Computed values

N12 run on BiGaNb6 (space group Pm-3) (remark: doubtful: the average over energy may be far from the value at the Fermi level itself, and can even change the other way) finished: D(E) averaged from about 0.2 eV below to about 0.2 eV above EF = 1.404 states/eV per atom
PBEsol run on Cu2Fe3Ir3 (space group Cmmm), biaxially strained by -3.6% in the (001) plane, cell otherwise fixed finished: net magnetic moment μ = 1.0 Bohr magnetons per atom
HSE06 run on AgCuHgGeSe4 (space group Ama2), +2.4% uniaxial strain along [100], other dimensions held finished: computed bandgap = 0.0 eV
TASK run on C8H32B6CrO2 (space group P2_1/c), at p = 1.5 GPa (remark: not the ground state; doubtful: the cells may be in different spin or electronic states, so their differences needn't come from the stated change) finished: effective mass of electrons = 8.25 m₀
SevenNet-l3i5 (machine-learned potential) run on MnCaPH (space group P6_3mc) (remark: not the ground state) finished: VRH shear modulus G = 32.33 GPa, Young's modulus (Voigt–Reuss–Hill average) = 76.59 GPa, elastic constant C11 = 82.75 GPa, elastic constant C12 = 25.30 GPa, elastic constant C13 = 15.64 GPa, elastic constant C33 = 85.71 GPa
r²SCAN run on AlAgY (space group Pnma) finished: mean atomic volume = 21 Å³ per atom
PET-MAD-S 1.6 (machine-learned potential) run on Hg4SnSe2Te3 (space group R3m) finished: E_form = -0.1 eV atom⁻¹
LDA run on Al2SeS (space group P2/m) (remark: doubtful) finished: hole effective mass mh* harmonically averaged over directions = 0.736 m₀